Computed values

Calculations on the (10-10) surface of wurtzite MgTe (space group P63mc) (12.0 Å film) with LDA yield an ionization potential of 6.1 eV. With PBE, we obtain for the (110) surface plane of NaAgO (space group F4̄3m) (3.9 Å film) an ionization potential of 4.7 eV. Calculations on a (110) film of InAs (about 13 Å thick, with Sb for the outermost As) with HSE06@PBE yield an ionization potential of 4.8 eV. With r2SCAN+D3(BJ), we obtain for an isolated sheet of Sb₂STe₂ (space group R3m) (3 layers) (remark: doubtful) an ionization potential of 3.9 eV. Calculations on the (001) surface plane of rocksalt cesium bromide (space group Fm3̄m) (14.4 Å film) with revPBE+D3(BJ) yield an ionization potential of 5.5 eV. When CsBr (Pm-3m) is measured, the ionisation energy is 7.29 eV (photoelectric threshold). Calculations on the (110) surface plane of zincblende aluminum antimonide (10.9 Å film) with PBEsol yield an ionization potential of 4.9 eV. Measurements on the (110) surface of AlSb (F-43m) find an ionisation energy of 5.22 eV (single crystal, (110) face, 2e+17 carriers per cm³, 300 K, p-type, photoemission threshold). Calculations on an isolated sheet of BaSnPCl with HSE06 (remark: doubtful) yield an ionization potential of 5.2 eV. Calculations on the (0001) surface plane of InCu₃O₂ (space group R3̄m) (9.7 Å film) with r2SCAN yield an ionization potential of 4.5 eV. With PW91, we obtain for the (010) surface plane of TiGeO₄ (space group Cmmm) (6.4 Å film) an ionization potential of 7.9 eV. With PBE, we obtain for the (010) surface plane of HZO (space group P2₁/m) (7.1 Å film) an ionization potential of 5.8 eV. Calculations on a sheet of PbTiCl6 (space group R3) (1 layer) with PBEsol (remark: doubtful) yield an ionization potential of 7.6 eV. Calculations on the (112̄0) surface plane of In₃PSb₂ (space group P3m1) (6.8 Å film) with PBE yield an ionization potential of 4.8 eV. With LDA, we obtain for a sheet of Hf2SnS6 (space group C2/m) (1 layer) an ionization potential of 6.7 eV. Calculations on a sheet of W2S3Se (space group Pmn21) (2 layers) with HSE03 (remark: doubtful) yield an ionization potential of 5.1 eV. With PBE, we obtain for the (001) surface of GeSiO4 (space group P21/c) (9.4 Å film) an ionization potential of 7.1 eV. Calculations on a neutral Te-on-Se antisite in a sheet of Al2TeSe (36-atom cell) with HSE06@PBE (remark: doubtful) yield an ionization potential of 5.5 eV.